| compound | method | remark | thermochemical threshold Eth(0 K) [eV] |
|---|---|---|---|
| the gas-phase dissociative ionization e⁻ + SiHBr2I → SiBr2I + H⁺ + 2 e⁻ | CCSD(T)//ωB97X-D3(BJ) | not checked against measurements | 17.29 |
| gas-phase dissociative ionization e⁻ + InMe(NMe2) → InMe + NMe2⁺ + 2 e⁻ | CCSD(T)//ωB97X-D3(BJ) | not checked against measurements; a ground state's spin is unsure; the ion is taken intact, though it has a lower isomer | 10.02 |
| gas-phase dissociative electron attachment e⁻ + Ti(OMe)4(OH2) → Ti(OMe)3(OH2)⁻ (as loosely held pieces) + OCH3 | ωB97M-V//ωB97X-D3(BJ) | not checked against measurements; a ground state's spin is unsure | 3.61 |
| gas-phase DEA channel GeH(NH₂)₃ + e⁻ → GeH(NH₂)₂⁻ + NH₂ | ωB97M-V//ωB97X-D3(BJ) | not checked against measurements | 2.25 |
| electron-induced dipolar dissociation of gaseous CuF(OH) into CuF⁺ and OH⁻ | B2GP-PLYP-D3(BJ)//ωB97X-D3(BJ) | not checked against measurements | 11.42 |
| the gas-phase dissociative ionization e⁻ + GaPhCl2 → GaCl2 + Ph⁺ + 2 e⁻ | ωB97M-V//ωB97X-D3(BJ) | not checked against measurements | 11.76 |
| the gas-phase dissociative electron attachment e⁻ + MoO2ClBr → MoOClBr + O⁻ | CCSD(T)//ωB97X-D3(BJ) | not checked against measurements; some of this molecule's thresholds have a large triples correction | 4.76 |
| gas-phase dissociative electron attachment e⁻ + SnMeBr → SnMe + Br⁻ | ωB97M-V//ωB97X-D3(BJ) | not checked against measurements | 0.13 |